Σ11(113) copper grain boundary containing interstitial carbon at position 1 in a 3-fold supercell; DFT-r2SCAN; segregation energy normalized by the number of defects: -0.74 eV; grain boundary energy: -0.0200 J m-2; GB expansion eGB: 0.234 Å; specific grain boundary resistance: 0.445 fΩ m²
a Σ3(111) grain boundary in Mo with S for its roomy atom; DFT-r2SCAN; segregation energy normalized by the number of defects: -2.59 eV; GB expansion eGB: 0.942 Å